Relaxed structures from a DFT study of these cases:
- an O vacancy with added 2 F near the interface of amorphous HfO2 on amorphous SiO2
- an O vacancy near the interface of amorphous HfO2 on amorphous SiO2

They can include metastable forms and reference structures, such as a clean host or a free molecule. Learned potentials proposed many of the starting structures, and made any amorphous part.

A periodic cell (F2Hf40O149Si35, charge +4), relaxed in r2SCAN:
226
Lattice="11 0 0 0 11 0 0 0 24.3671" pbc="T T T"
O 6.966 3.482 0.111
Hf 8.089 7.35 0.112
Si 8.094 2.301 0.214
Hf 3.295 10.675 0.215
O 1.269 3.306 0.529
O 0.935 8.544 0.512
Hf 4.352 7.531 0.843
O 7.369 1.08 1.09
O 9.348 2.886 1.112
Hf 10.636 4.624 1.107
Hf 10.835 10.193 1.174
O 1.609 0.239 1.319
O 6.249 8.016 1.288
O 9.002 8.89 1.383
O 8.804 5.919 1.512
Hf 7.074 9.942 1.47
O 4.036 0.858 1.821
O 3.433 9.233 1.835
Hf 2.394 2.099 1.91
O 0.693 5.824 2.31
O 9.798 0.353 2.389
O 3.492 6.664 2.429
O 4.137 3.356 2.575
Hf 5.674 1.934 2.767
O 0.437 2.134 2.889
O 0.262 9.034 2.896
O 5.754 10.766 2.95
O 7.35 3.085 2.955
Hf 1.672 7.583 3.133
Hf 9.188 2.025 3.169
Hf 7.921 5.064 3.189
O 1.267 3.291 3.349
O 9.792 4.192 3.3
O 7.595 9.271 3.333
Hf 9.385 8.381 3.435
Hf 3.656 10.424 3.485
O 6.027 5.613 3.608
Hf 4.101 5.136 3.697
O 2.544 1.051 3.87
O 8.376 6.753 4.345
O 8.081 0.712 4.369
Hf 0.33 5.08 4.37
O 10.953 7.135 4.423
O 2.763 8.712 4.436
O 2.24 5.903 4.526
O 5.421 1.702 4.678
Hf 6.606 10.189 4.866
Hf 1.21 1.921 5.115
O 10.053 2.281 5.141
O 4.606 10.228 5.229
O 3.884 3.858 5.298
O 9.357 9.159 5.315
O 7.651 4.477 5.415
O 6.128 8.238 5.41
O 0.33 0.135 5.638
O 4.537 6.263 5.597
Hf 6.612 6.298 5.702
O 1.311 3.899 5.767
Hf 9.22 0.338 6.035
O 10.186 5.331 6.036
Hf 4.116 8.378 6.116
Hf 9.824 7.333 6.242
Hf 4.512 2.241 6.397
Hf 9.081 3.615 6.538
O 2.502 1.659 6.644
Hf 2.819 5.158 6.602
O 7.317 10.674 6.701
O 8.047 6.865 7.095
O 0.48 8.007 7.133
O 8.448 1.823 7.178
Hf 0.841 10.031 7.199
O 2.797 9.721 7.34
O 3.152 7.035 7.413
O 4.947 0.582 7.562
O 5.993 2.89 7.654
O 9.812 10.328 7.751
O 0.061 3.084 7.858
O 3.495 3.685 7.937
O 5.096 8.724 7.892
O 1.311 5.494 8.008
O 5.88 5.775 8.167
Hf 6.85 0.995 8.293
O 8.882 4.381 8.331
O 0.889 0.499 8.546
Hf 1.841 2.26 8.551
Hf 1.694 7.405 8.799
Hf 4.062 10.31 8.945
Hf 7.837 6.04 9.013
Hf 10.807 4.672 9.17
O 9.839 6.554 9.242
Hf 5.194 4.02 9.296
Hf 4.972 7.366 9.384
O 3.333 1.234 9.48
O 3.225 8.469 9.646
O 0.457 8.973 9.551
O 6.142 10.417 9.569
O 8.486 1.122 9.718
Hf 10.157 10.829 9.715
O 7.005 7.647 9.849
O 3.85 5.782 9.948
O 5.968 2.149 10.118
O 1.341 3.543 10.236
O 7.007 4.526 10.201
O 1.093 6.275 10.49
O 9.109 9.367 10.745
O 9.79 3.74 10.757
O 0.233 0.908 10.935
Hf 7.925 2.765 10.911
Hf 10.435 7.724 10.907
O 3.981 3.607 10.982
Hf 7.094 9.414 11.056
O 3.903 10.545 11.229
O 5.167 8.325 11.297
Hf 4.158 1.639 11.359
Hf 2.593 5.052 11.42
Hf 0.154 2.633 11.814
O 9.006 6.68 11.894
O 7.163 0.148 12.069
Si 4.211 9.287 12.207
O 2.344 1.907 12.327
F 9.32 1.89 12.32
O 0.403 7.956 12.568
O 7.087 2.724 12.697
O 0.978 4.19 12.986
O 3.439 5.878 12.976
O 7.32 8.274 13.005
O 2.991 8.653 13.046
O 5.052 1.367 13.114
Si 6.665 1.218 13.189
Si 8.439 7.088 13.335
O 5.271 9.738 13.388
Si 2.024 1.383 13.818
F 0.413 1.714 13.841
O 2.077 10.828 13.989
Si 0.108 7.637 14.118
O 9.629 4.136 14.225
O 7.734 5.892 14.152
Si 6.174 8.646 14.172
Si 4.298 6.03 14.336
O 5.358 7.281 14.338
O 9.508 7.822 14.312
Si 0.215 4.572 14.418
Si 2.39 9.313 14.415
O 7.291 0.864 14.613
O 5.036 4.603 14.575
O 0.47 6.141 14.569
O 2.776 2.213 14.922
O 1.038 8.643 14.962
Si 8.391 4.755 15.117
O 7.012 9.338 15.364
O 3.472 9.31 15.613
O 7.203 3.825 15.729
O 3.44 6.322 15.696
O 0.675 3.849 15.776
Si 7.585 10.829 15.801
Si 5.591 3.94 15.955
O 4.933 2.494 16.297
O 9.138 10.951 16.253
Si 3.39 2.038 16.423
O 9.159 5.411 16.377
O 0.263 1.448 16.846
O 3.12 0.535 16.904
O 6.734 0.281 17.083
Si 0.857 2.96 17.116
Si 4.178 6.258 17.146
Si 3.354 9.964 17.095
O 5.062 4.888 17.184
O 2.459 2.947 17.383
O 5.302 7.42 17.353
Si 9.963 0.675 17.461
Si 8.902 5.714 17.937
O 4.703 9.84 17.915
O 2.297 9.123 17.977
O 7.57 6.559 18.088
O 9.122 1.819 18.277
O 3.098 6.553 18.309
Si 6.142 10.397 18.276
O 0.115 3.517 18.445
O 10.14 6.576 18.483
Si 6.43 7.556 18.525
O 7.022 9.063 18.558
O 10.325 10.555 18.575
O 8.665 4.361 18.779
Si 2.549 7.913 19.037
Si 9.661 3.134 19.073
O 6.005 0.315 19.568
O 1.172 7.575 19.735
Si 10.625 7.223 19.865
O 5.853 7.126 19.977
Si 9.887 10.191 20.091
O 3.581 8.383 20.215
O 9.831 8.585 20.246
O 8.45 10.802 20.501
Si 7.05 0.556 20.749
O 9.701 2.914 20.695
O 7.232 2.14 20.904
Si 4.702 7.545 21.033
O 10.426 6.139 21.069
O 10.987 10.849 21.098
Si 8.427 2.876 21.692
O 3.963 6.249 21.656
O 6.349 10.995 22.091
O 7.89 4.331 22.157
O 5.424 8.47 22.19
O 1.085 7.437 22.528
Si 0.45 0.283 22.563
O 1.008 1.82 22.589
Si 10.698 6.535 22.608
O 2.625 4.062 22.693
O 5.234 4.203 22.67
Si 3.893 5.106 22.809
Si 6.131 9.696 22.972
O 1.75 10.232 22.961
O 8.668 2.027 23.084
Si 6.697 4.543 23.243
O 9.499 7.434 23.177
Si 1.981 2.792 23.457
Si 1.672 8.582 23.458
O 10.812 5.3 23.665
O 10.421 10.941 23.74
O 6.781 6.058 23.769
O 3.267 8.576 23.774
O 7.477 9.256 23.762
O 3.079 1.78 24.144
O 3.899 5.878 24.231
O 5.284 10.216 24.308

A periodic cell (F2Hf40O149Si35), relaxed in r2SCAN:
226
Lattice="11 0 0 0 11 0 0 0 24.3671" pbc="T T T"
O 7.01 3.73 0.082
Si 7.953 2.401 0.196
Hf 8.05 7.376 0.164
Hf 3.321 10.792 0.203
O 1.227 3.266 0.553
O 0.782 8.762 0.554
O 6.984 1.282 0.925
Hf 4.349 7.633 0.91
O 9.282 2.834 1.066
Hf 10.612 4.621 1.143
O 1.661 0.27 1.239
O 6.267 8.023 1.259
O 9.035 8.745 1.404
Hf 10.814 10.451 1.377
O 8.741 5.847 1.476
Hf 7.25 10.102 1.49
O 3.977 0.913 1.864
O 3.407 9.27 1.903
O 8.987 0.175 1.965
Hf 2.206 2.103 2.076
O 0.686 5.876 2.256
O 4.163 3.394 2.542
O 3.481 6.73 2.483
Hf 5.638 1.971 2.734
O 0.155 1.412 2.775
O 5.817 10.805 2.925
O 7.37 3.032 2.962
O 0.213 9.17 2.982
Hf 9.253 1.909 3.08
O 9.831 4.146 3.209
Hf 7.91 4.979 3.183
Hf 1.655 7.659 3.187
O 7.571 9.19 3.328
O 1.513 3.455 3.423
Hf 9.363 8.313 3.403
Hf 3.703 10.472 3.498
O 5.998 5.541 3.596
Hf 4.027 5.102 3.696
O 2.523 1.021 3.918
Hf 0.422 5.023 4.31
O 8.359 6.693 4.324
O 8.171 0.634 4.354
O 10.939 7.123 4.372
O 2.669 8.8 4.512
O 2.231 6.004 4.571
O 5.341 1.678 4.668
Hf 6.652 10.147 4.847
Hf 1.166 2.029 5.041
O 10.033 2.336 5.127
O 4.663 10.149 5.198
O 3.878 3.87 5.323
O 9.36 9.106 5.309
O 7.643 4.431 5.389
O 6.175 8.197 5.41
O 0.274 0.184 5.495
O 4.544 6.256 5.602
Hf 6.599 6.261 5.646
O 1.276 3.937 5.83
Hf 9.222 0.362 6.038
O 10.179 5.308 5.961
Hf 4.143 8.325 6.118
Hf 9.802 7.281 6.202
Hf 4.43 2.216 6.408
Hf 9.088 3.625 6.504
O 2.421 1.671 6.644
Hf 2.771 5.115 6.641
O 7.34 10.647 6.689
Hf 0.905 9.95 6.873
O 8.418 1.836 7.15
O 8.04 6.794 7.08
O 0.447 7.973 7.137
O 2.829 9.637 7.251
O 3.149 6.998 7.442
O 4.926 0.534 7.507
O 5.95 2.86 7.65
O 9.891 10.268 7.677
O 5.118 8.691 7.865
O 0.026 3.016 7.977
O 3.464 3.684 7.974
O 1.256 5.525 8.053
Hf 6.82 0.964 8.233
O 5.848 5.748 8.205
O 8.894 4.374 8.317
O 1.044 0.207 8.358
Hf 1.693 2.076 8.66
Hf 1.684 7.432 8.807
Hf 4.025 10.312 8.881
Hf 7.811 5.985 9.002
Hf 10.809 4.642 9.175
Hf 5.172 3.976 9.272
O 9.794 6.514 9.327
Hf 4.973 7.38 9.367
O 3.351 1.215 9.483
O 6.097 10.397 9.549
O 8.473 1.011 9.644
O 3.225 8.484 9.646
Hf 10.269 10.76 9.561
O 0.442 8.94 9.651
O 7.007 7.614 9.857
O 3.859 5.795 9.979
O 5.966 2.1 10.124
O 7.022 4.45 10.172
O 0.418 1.245 10.347
O 1.368 3.644 10.288
O 1.113 6.338 10.536
O 9.13 9.379 10.71
O 9.776 3.724 10.815
Hf 7.957 2.669 10.851
Hf 10.407 7.701 10.934
O 3.983 3.591 10.999
Hf 7.111 9.436 10.984
Hf 4.208 1.618 11.346
O 5.183 8.337 11.315
O 3.877 10.546 11.26
Hf 2.61 5.074 11.378
Hf 0.187 2.614 11.751
O 8.997 6.674 11.995
O 7.118 0.072 12.112
F 9.506 1.543 12.077
Si 4.207 9.287 12.208
O 2.31 1.833 12.297
O 0.348 8.002 12.62
O 7.296 2.645 12.67
O 0.913 4.142 13.013
O 3.402 5.856 13.021
O 7.292 8.283 13.048
O 2.965 8.633 13.025
O 5.082 1.435 13.107
Si 6.683 1.225 13.177
Si 8.406 7.11 13.405
O 5.193 9.732 13.455
Si 2.001 1.347 13.791
F 0.386 1.665 13.811
O 2.028 10.794 14.017
Si 0.065 7.629 14.149
O 7.704 5.918 14.241
Si 6.131 8.652 14.187
O 9.563 4.103 14.283
Si 0.154 4.54 14.416
Si 4.267 6.024 14.363
O 5.33 7.273 14.377
O 9.473 7.842 14.398
Si 2.37 9.272 14.399
O 7.265 0.858 14.636
O 5.014 4.6 14.618
O 0.394 6.115 14.571
O 2.735 2.198 14.899
O 1.043 8.589 15
Si 8.354 4.758 15.175
O 6.959 9.337 15.404
O 3.453 9.278 15.597
O 3.416 6.306 15.736
O 0.632 3.839 15.789
O 7.164 3.83 15.797
Si 7.557 10.823 15.816
Si 5.546 3.926 15.994
O 4.889 2.467 16.303
O 9.12 10.922 16.269
Si 3.344 2.011 16.397
O 9.143 5.405 16.432
O 3.039 0.51 16.864
O 0.225 1.433 16.855
O 6.765 0.283 17.139
Si 0.82 2.945 17.117
Si 3.329 9.946 17.065
O 5 4.848 17.232
Si 4.136 6.234 17.195
O 2.424 2.921 17.372
O 5.243 7.392 17.44
Si 9.921 0.67 17.476
O 4.688 9.879 17.855
Si 8.89 5.738 17.985
O 2.294 9.099 17.965
O 7.555 6.573 18.129
O 9.077 1.841 18.251
O 3.022 6.508 18.337
Si 6.111 10.39 18.292
O 0.093 3.495 18.46
O 10.132 6.594 18.536
Si 6.386 7.531 18.582
O 6.962 9.047 18.604
O 10.291 10.595 18.629
O 8.656 4.378 18.819
Si 2.542 7.905 19.048
Si 9.629 3.13 19.081
O 5.922 0.284 19.597
O 1.161 7.644 19.773
Si 10.623 7.258 19.917
O 5.855 7.095 20.051
Si 9.839 10.225 20.148
O 3.611 8.395 20.179
O 9.81 8.617 20.275
O 8.371 10.798 20.493
O 9.648 2.883 20.693
Si 6.978 0.561 20.765
O 7.169 2.15 20.829
O 10.456 6.176 21.115
Si 4.692 7.578 21.078
O 10.881 10.915 21.179
Si 8.337 2.897 21.657
O 3.9 6.319 21.707
O 7.814 4.375 22.027
O 6.304 0.04 22.126
O 5.4 8.542 22.198
Si 0.421 0.357 22.631
O 0.988 1.894 22.576
O 1.037 7.516 22.631
O 5.196 4.273 22.653
Si 10.669 6.586 22.674
O 2.591 4.139 22.771
Si 3.864 5.178 22.876
O 1.72 10.302 22.936
Si 6.129 9.734 23.03
O 8.512 2.074 23.056
Si 6.676 4.677 23.158
O 9.432 7.458 23.166
Si 1.985 2.812 23.489
O 6.753 6.211 23.57
Si 1.584 8.704 23.55
O 10.788 5.327 23.691
O 7.508 9.341 23.778
O 10.441 0.078 23.853
O 3.183 8.645 23.852
O 3.128 1.79 24.025
O 3.923 5.954 24.284
O 5.27 10.202 24.346

A periodic cell (F2Hf40O149Si35), relaxed in r2SCAN:
226
Lattice="11 0 0 0 11 0 0 0 24.3671" pbc="T T T"
O 7.007 3.701 0.102
Si 7.967 2.383 0.209
Hf 8.041 7.367 0.155
Hf 3.312 10.779 0.214
O 1.203 3.268 0.568
O 0.779 8.747 0.565
O 6.994 1.267 0.941
Hf 4.332 7.623 0.895
O 9.294 2.814 1.082
Hf 10.601 4.626 1.16
O 6.248 8.029 1.233
O 1.643 0.271 1.27
O 9.031 8.72 1.413
Hf 10.815 10.416 1.395
O 8.728 5.832 1.48
Hf 7.253 10.088 1.486
O 3.981 0.906 1.864
O 3.439 9.288 1.878
O 8.996 0.158 1.98
Hf 2.22 2.106 2.074
O 0.658 5.878 2.295
O 4.163 3.391 2.515
O 3.452 6.717 2.466
Hf 5.652 1.965 2.683
O 0.162 1.389 2.895
O 5.829 10.797 2.924
O 7.376 3.02 2.974
O 0.205 9.135 3.008
Hf 9.245 1.89 3.111
O 9.822 4.134 3.235
Hf 7.906 4.977 3.199
Hf 1.642 7.639 3.226
O 7.552 9.155 3.318
O 1.51 3.461 3.414
Hf 9.339 8.285 3.427
Hf 3.728 10.466 3.5
O 5.987 5.518 3.618
Hf 4.022 5.1 3.664
O 2.551 1.022 3.929
Hf 0.4 4.991 4.346
O 8.354 6.667 4.321
O 8.195 0.601 4.372
O 10.933 7.105 4.428
O 2.764 8.768 4.471
O 5.38 1.688 4.621
O 2.209 5.987 4.587
Hf 6.676 10.124 4.855
Hf 1.141 1.987 5.018
O 10.022 2.334 5.165
O 4.685 10.199 5.226
O 3.904 3.887 5.309
O 9.302 9.09 5.33
O 7.65 4.428 5.422
O 6.158 8.188 5.443
O 4.495 6.3 5.566
O 0.312 0.168 5.694
Hf 6.563 6.237 5.693
O 1.309 3.888 5.826
Hf 9.226 0.322 6.083
O 10.196 5.297 6.056
Hf 4.143 8.387 6.138
Hf 9.87 7.313 6.247
Hf 4.477 2.202 6.324
Hf 9.077 3.615 6.545
O 2.448 1.635 6.635
Hf 2.804 5.165 6.583
O 7.329 10.633 6.699
O 8.068 6.803 7.05
O 8.396 1.828 7.134
O 0.51 8.07 7.134
Hf 0.872 10.111 7.253
O 2.814 9.718 7.355
O 4.914 0.576 7.541
O 5.946 2.905 7.537
O 3.23 7.021 7.488
O 9.853 10.332 7.786
O 3.453 3.697 7.939
O 5.122 8.768 7.894
O 0.061 3.033 8.001
O 1.301 5.539 7.996
O 5.864 5.76 8.047
Hf 6.803 0.991 8.227
Hf 1.89 2.242 8.533
O 8.808 4.225 8.47
O 0.957 0.455 8.753
Hf 1.706 7.435 8.794
Hf 7.812 6.039 8.94
Hf 4.075 10.359 8.958
Hf 5.163 3.966 9.231
Hf 10.863 4.651 9.16
O 9.822 6.515 9.192
Hf 4.92 7.359 9.3
O 8.509 1.126 9.606
O 3.415 1.332 9.557
O 0.462 8.94 9.615
O 6.15 10.454 9.595
O 3.213 8.49 9.661
O 6.955 7.6 9.786
Hf 10.132 10.793 9.768
O 3.835 5.761 9.934
O 6.09 2.219 9.957
O 6.9 4.646 10.194
O 1.393 3.553 10.278
Hf 8.052 2.928 10.495
O 1.103 6.263 10.478
O 9.084 9.229 10.628
O 9.888 3.812 10.82
Hf 10.436 7.647 10.886
O 4.037 3.598 11.03
Hf 7.074 9.335 10.995
O 10.819 0.926 11.201
O 3.954 10.569 11.186
O 5.125 8.29 11.263
Hf 2.646 5.051 11.405
Hf 4.196 1.636 11.527
Hf 0.222 2.688 11.854
O 9.002 6.589 11.879
Si 4.201 9.3 12.163
O 7.516 10.848 12.151
O 2.231 1.971 12.268
O 8.276 2.351 12.351
O 0.367 7.867 12.589
O 5.785 1.78 12.677
O 7.277 8.154 12.948
Si 7.262 1.214 12.954
O 3.433 5.948 12.99
O 2.912 8.805 12.99
O 0.961 4.263 13.06
Si 8.407 7.006 13.299
O 5.304 9.736 13.303
F 3.703 0.719 13.52
Si 2.083 1.285 13.767
F 0.378 1.853 13.791
O 1.518 10.802 14.015
O 7.703 5.817 14.133
Si 0.048 7.573 14.134
Si 6.199 8.67 14.105
O 9.605 4.08 14.316
O 9.442 7.773 14.291
Si 2.205 9.39 14.346
Si 4.286 6.088 14.352
O 5.341 7.344 14.394
O 7.555 0.945 14.527
Si 0.187 4.54 14.489
O 5.018 4.649 14.567
O 0.368 6.111 14.687
O 2.524 2.204 15.009
O 1.006 8.533 14.987
Si 8.355 4.728 15.151
O 7.075 9.404 15.248
O 3.342 9.485 15.489
O 7.154 3.787 15.725
O 3.45 6.348 15.736
Si 7.689 10.873 15.707
O 0.607 3.891 15.899
Si 5.538 3.92 15.925
O 4.846 2.475 16.193
O 9.215 10.894 16.278
Si 3.302 2.05 16.418
O 9.054 5.446 16.416
O 0.287 1.442 16.912
O 6.812 0.316 16.986
O 3.068 0.576 17.005
Si 3.338 10 17.018
Si 0.855 2.961 17.185
O 5.021 4.827 17.186
Si 4.188 6.231 17.185
O 2.46 2.989 17.439
O 5.332 7.351 17.421
Si 9.992 0.649 17.494
O 4.774 9.838 17.652
O 2.364 9.102 17.94
Si 8.908 5.709 17.995
Si 6.164 10.406 18.135
O 9.112 1.792 18.273
O 3.095 6.52 18.344
O 7.625 6.58 18.273
O 0.12 3.468 18.542
O 10.197 6.516 18.52
O 7.02 9.076 18.5
Si 6.438 7.564 18.584
O 10.362 10.566 18.641
O 8.666 4.325 18.785
Si 2.582 7.916 19.032
Si 9.641 3.092 19.102
O 5.964 0.294 19.45
O 1.19 7.639 19.736
Si 10.66 7.221 19.891
O 5.878 7.188 20.058
Si 9.856 10.184 20.136
O 3.612 8.415 20.198
O 9.829 8.573 20.246
O 8.379 10.757 20.444
Si 6.975 0.51 20.674
O 9.627 2.856 20.715
O 7.156 2.097 20.824
O 10.491 6.156 21.108
Si 4.689 7.579 21.085
O 10.859 10.877 21.209
Si 8.309 2.851 21.661
O 3.914 6.283 21.67
O 7.78 4.329 22.033
O 6.267 10.945 22.002
O 5.373 8.479 22.271
Si 0.401 0.345 22.65
O 0.965 1.884 22.593
O 1.023 7.525 22.627
O 5.177 4.242 22.681
Si 10.665 6.581 22.666
O 2.57 4.128 22.768
Si 3.849 5.163 22.859
Si 6.119 9.719 23.011
O 1.71 10.304 22.957
O 8.497 2.04 23.067
O 9.411 7.441 23.144
Si 6.66 4.643 23.175
Si 1.958 2.811 23.502
O 6.752 6.174 23.591
Si 1.574 8.702 23.554
O 10.788 5.341 23.71
O 7.5 9.344 23.773
O 10.431 0.061 23.881
O 3.171 8.644 23.852
O 3.096 1.801 24.071
O 3.896 5.956 24.259
O 5.266 10.256 24.303

A periodic cell (F2Hf40O149Si35), relaxed in r2SCAN:
226
Lattice="11 0 0 0 11 0 0 0 24.3671" pbc="T T T"
O 7.012 3.707 0.092
Si 7.967 2.384 0.201
Hf 8.049 7.357 0.173
Hf 3.315 10.772 0.2
O 0.782 8.746 0.547
O 1.223 3.253 0.552
O 6.994 1.262 0.927
Hf 4.347 7.623 0.903
O 9.295 2.811 1.073
Hf 10.614 4.609 1.147
O 1.648 0.271 1.232
O 6.265 8.013 1.265
O 9.036 8.724 1.415
Hf 10.817 10.422 1.37
O 8.745 5.817 1.469
Hf 7.255 10.082 1.494
O 3.984 0.897 1.85
O 3.407 9.267 1.882
O 9.001 0.158 1.971
Hf 2.225 2.096 2.063
O 0.683 5.866 2.265
O 4.173 3.382 2.526
O 3.475 6.716 2.473
Hf 5.651 1.957 2.7
O 0.171 1.399 2.841
O 5.819 10.794 2.923
O 7.379 3.015 2.957
O 0.223 9.155 2.985
Hf 9.257 1.888 3.096
O 9.836 4.128 3.218
Hf 7.915 4.963 3.185
Hf 1.656 7.646 3.197
O 7.57 9.187 3.334
O 1.527 3.452 3.406
Hf 9.363 8.313 3.424
Hf 3.716 10.453 3.495
O 6.002 5.536 3.582
Hf 4.038 5.095 3.677
O 2.542 1.006 3.901
Hf 0.423 5.005 4.314
O 8.357 6.686 4.309
O 8.187 0.618 4.369
O 10.945 7.114 4.386
O 2.736 8.767 4.479
O 5.392 1.68 4.645
O 2.236 5.985 4.578
Hf 6.657 10.158 4.857
Hf 1.151 1.993 4.998
O 10.031 2.314 5.14
O 4.664 10.187 5.221
O 3.917 3.882 5.319
O 9.338 9.093 5.326
O 7.646 4.431 5.383
O 6.167 8.213 5.414
O 0.298 0.156 5.586
O 4.549 6.277 5.591
Hf 6.606 6.276 5.631
O 1.299 3.897 5.817
O 10.191 5.297 5.968
Hf 9.224 0.346 6.075
Hf 4.142 8.352 6.127
Hf 9.831 7.284 6.222
Hf 4.489 2.21 6.364
Hf 9.084 3.618 6.509
O 2.468 1.662 6.589
Hf 2.784 5.136 6.603
O 7.325 10.663 6.702
O 8.043 6.801 7.068
O 0.468 7.99 7.141
Hf 0.863 10.019 7.075
O 8.433 1.831 7.183
O 2.812 9.691 7.307
O 3.138 7.016 7.417
O 4.929 0.567 7.547
O 5.972 2.881 7.63
O 9.852 10.272 7.73
O 5.11 8.7 7.884
O 0.022 3.016 7.977
O 3.466 3.668 7.951
O 1.281 5.495 8.039
O 5.843 5.754 8.203
Hf 6.826 0.981 8.267
O 8.884 4.386 8.307
O 0.941 0.402 8.48
Hf 1.814 2.209 8.497
Hf 1.689 7.403 8.807
Hf 4.037 10.316 8.913
Hf 7.81 6.002 8.993
Hf 10.799 4.626 9.178
Hf 5.188 3.981 9.264
O 9.798 6.519 9.298
Hf 4.963 7.373 9.375
O 3.298 1.214 9.494
O 0.436 8.927 9.612
O 6.114 10.401 9.561
O 8.471 1.041 9.716
O 3.217 8.469 9.653
Hf 10.2 10.775 9.671
O 7.001 7.621 9.86
O 3.82 5.793 9.96
O 5.955 2.106 10.101
O 7.013 4.471 10.179
O 1.357 3.558 10.262
O 1.088 6.281 10.52
O 0.285 0.911 10.833
O 9.774 3.704 10.774
O 9.107 9.348 10.754
Hf 7.921 2.7 10.92
Hf 10.408 7.687 10.918
O 3.996 3.599 10.979
Hf 7.09 9.435 11.017
O 3.882 10.536 11.24
Hf 4.173 1.623 11.343
O 5.174 8.326 11.315
Hf 2.592 5.037 11.38
Hf 0.163 2.585 11.774
O 8.992 6.659 11.974
O 7.099 0.105 12.117
Si 4.197 9.281 12.202
F 9.359 1.807 12.302
O 2.336 1.901 12.321
O 0.37 7.945 12.597
O 7.097 2.697 12.68
O 0.908 4.144 13.023
O 3.4 5.84 13.006
O 7.29 8.274 13.044
O 2.96 8.629 13.024
O 4.99 1.361 13.126
Si 6.601 1.231 13.189
Si 8.409 7.101 13.387
O 5.195 9.715 13.441
Si 2.024 1.37 13.798
F 0.409 1.66 13.836
O 2.086 10.815 14.002
Si 0.075 7.62 14.134
O 7.701 5.92 14.234
Si 6.128 8.638 14.184
O 9.562 4.119 14.29
Si 0.155 4.544 14.427
Si 4.258 6.012 14.354
O 5.323 7.261 14.368
O 9.482 7.837 14.367
Si 2.373 9.287 14.393
O 7.215 0.875 14.64
O 5.003 4.59 14.619
O 0.406 6.118 14.597
O 2.735 2.219 14.924
O 1.027 8.62 14.969
Si 8.349 4.766 15.177
O 6.952 9.34 15.395
O 3.442 9.27 15.605
O 3.407 6.304 15.725
O 0.625 3.837 15.802
O 7.159 3.841 15.803
Si 7.531 10.834 15.809
Si 5.541 3.928 15.999
O 4.889 2.47 16.324
O 9.096 10.941 16.258
Si 3.342 2.016 16.415
O 9.135 5.417 16.433
O 3.04 0.508 16.867
O 0.216 1.43 16.863
O 6.74 0.279 17.138
Si 0.814 2.94 17.126
Si 3.318 9.943 17.071
O 4.991 4.854 17.231
Si 4.128 6.239 17.184
O 2.417 2.914 17.395
O 5.24 7.395 17.425
Si 9.904 0.671 17.472
O 4.671 9.869 17.873
Si 8.882 5.738 17.988
O 2.277 9.103 17.973
O 7.548 6.573 18.133
O 9.064 1.839 18.255
O 3.017 6.516 18.329
Si 6.096 10.386 18.296
O 0.084 3.492 18.466
O 10.126 6.59 18.538
Si 6.376 7.531 18.575
O 6.952 9.046 18.605
O 10.269 10.585 18.618
O 8.646 4.377 18.82
Si 9.618 3.128 19.083
Si 2.532 7.905 19.05
O 5.915 0.283 19.601
O 1.154 7.634 19.778
Si 10.615 7.25 19.92
O 5.839 7.088 20.04
Si 9.831 10.218 20.141
O 3.598 8.388 20.189
O 9.804 8.61 20.277
O 8.366 10.793 20.494
O 9.64 2.88 20.695
Si 6.973 0.553 20.768
O 7.162 2.143 20.842
O 10.445 6.166 21.115
Si 4.685 7.566 21.076
O 10.877 10.909 21.169
Si 8.334 2.889 21.663
O 3.902 6.3 21.704
O 7.81 4.365 22.041
O 6.304 0.024 22.128
O 5.403 8.523 22.198
Si 0.415 0.342 22.626
O 0.983 1.879 22.576
O 1.03 7.5 22.625
O 5.193 4.254 22.665
Si 10.663 6.569 22.674
O 2.587 4.124 22.767
Si 3.86 5.163 22.875
O 1.715 10.287 22.929
Si 6.13 9.716 23.029
O 8.52 2.063 23.06
Si 6.671 4.659 23.172
O 9.426 7.438 23.173
Si 1.98 2.799 23.487
Si 1.582 8.687 23.54
O 6.744 6.191 23.591
O 10.79 5.312 23.692
O 10.435 0.054 23.847
O 3.18 8.629 23.839
O 7.507 9.323 23.783
O 3.123 1.782 24.032
O 3.914 5.942 24.281
O 5.264 10.186 24.34
